DFT results

With PBE0@PBE, we obtain for a nanosheet of HfZr3Se8 [No. 164] (1 monolayer) a VBM depth below vacuum of 6.34 eV.
Experimentally, undoped HfO2 (phase not stated) has a band gap of 5.8 eV. With r²SCAN, we obtain for F incorporated on the O sublattice in t-hafnium(IV) oxide (-3% equibiaxial strain parallel to (001), F doping level 25%) a calculated maximum bandgap in the neighbourhood of the Fermi energy of 3.825 eV and a calculated E_LUMO − E_HOMO of 0.000 eV.
Calculations on Ga4Al2SbAs5 [No. 8] with r²SCAN yield a direction-averaged hole mass mh (harmonic mean) of 0.155 m0.
With LDA, we obtain for a nanosheet of orthorhombic chromous iodide (1 monolayer) (remark: doubtful: it relaxed to a cell whose proportions differ from the given one's by over 8%) a maximum local spin moment of 3.905 μ_B.
With SCAN, we obtain for the (001) surface of rock-salt LiBr [Fm-3m] (16.2 Å film) (remark: doubtful: it includes the strain energy of another functional's geometry) a surface energy σ of 0.16 J/m2.
Calculations on Bi incorporated on the Si sublattice in Si4Ge3C [No. 215] (1 of 16 replaced) with PET-OMAD-S (machine-learned potential) yield a substitutional energy of 1.45 eV.
With r²SCAN, we obtain for a neutral vacancy on the C sublattice in Hf2CN [No. 12] (32-atom supercell, elemental reference states) a formation energy E_f of 2.28 eV.
In the lab, NaF (Fm-3m) shows a band gap of 11.5 eV (approximate value). With HSE06@PBE, we obtain for rock-salt sodium fluoride a calculated maximum bandgap in the neighbourhood of the Fermi energy of 8.514 eV and a calculated E_LUMO − E_HOMO of 8.514 eV.
With PBE+U, we obtain for the (001) Li2CrO3 surface [No. 15] (7.0-Å-thick slab) a maximum local spin moment of 2.159 μ_B.
Calculations on a nanosheet of VS2 (vanadium(IV) sulfide) [No. 164] (number of layers: 4) with GGA-PBE yield a near-Fermi-level density of states (DOS, window half-width ≈ 0.2 eV) of 0.697 states/eV per atom.
Calculations on Ca3Hg3As2P [No. 189] with revPBE+D3(BJ) yield a calculated energy gap of 0.00 eV.
Calculations on CoRu7Ge4Si4 [No. 1] (long dopant–dopant distance) with GGA-PBE yield a calculated E_LUMO − E_HOMO of 0.000 eV.
With LAK, we obtain for Au2Mg [No. 139] a near-Fermi-level density of states (DOS, window half-width ≈ 0.4 eV) of 0.286 states/eV per atom.
With LAK, we obtain for As15Te [No. 1] (middle one of the dopant pairs) (remark: doubtful: it includes the strain energy of another functional's geometry) an energy of the pair relative to the two isolated defects of -0.104 eV.
With GGA-PBE, we obtain for CdHg5Se6 [No. 6] an average volume per atom of 30.5 Å3/atom.
Calculations on YAl3N4 [No. 8] with GGA-PBEsol yield a calculated maximum bandgap in the neighbourhood of the Fermi energy of 2.323 eV and a calculated E_LUMO − E_HOMO of 2.323 eV.